Computed values

Within LDA, hexagonal SrKSb (P63/mmc, #194) is found to have a volume per atom of 33 Å^3/atom. Within r2SCAN+rVV10, Si3N (Cmmm) is found to have a volume per atom of 33 Å^3/atom. Within PBEsol, La2NiSnO6 (P4/mmm) (at 1.5 GPa) (remark: doubtful) is found to have a volume per atom of 12 Å^3/atom. Ti2Fe3Al (P4/mmm) (+3% uniaxial strain along [001]) was studied in WC, where its volume per atom equals 12 Å^3/atom. rhombohedral PtBaGe2 (R-3m, #166) was studied in BLYP, where its volume per atom equals 26 Å^3/atom. γ-Ge3N4 (-1.6% isotropic strain within the (110) plane) was studied in PET-OMAD-S (machine-learned potential), where its volume per atom equals 10 Å^3/atom. Mn3Pd4In (I4/mmm) (at 4 GPa) was studied in BEEF-vdW (remark: not the ground state; doubtful: it relaxed to a cell whose proportions differ from the given one's by over 8%), where its volume per atom equals 16 Å^3/atom. orthorhombic MgSn2O3 (Pmn21, #31) (+2% isotropic strain within the (001) plane) was studied in r²SCAN, where its volume per atom equals 20 Å^3/atom.